Crystal; Symmetry; Method; Theoretical bandgap energy [eV]
magnesium bismuth antimonide Mg₃BiSb; P3m1; HSE; 0.43